Computed values

| Formula | Space group | Functional | Net moment [μB/atom] |
|---|---|---|---|
| HgZnBe₂Te₄ | P4̄m2 | r2SCAN+rVV10 | 0.00 |
| CaF2-type cobalt disilicide | - | revTPSS | 0.00 |
| BiCuO₂ | P2₁/m | DFT (r2SCAN) | 0.00 |
| GeSiO4 | P2/c | DFT (r2SCAN) | 0.00 |
| Rb₂MgHgCdTe₄ | I222 | r2SCAN+rVV10 | 0.00 |
| HfZrCu₂ | Cm | DFT (r2SCAN) | 0.00 |
| ThHTe | P4/nmm | DFT (r2SCAN) | 0.00 |
| Ga₄OSe₄ | Cm | DFT (r2SCAN) | 0.00 |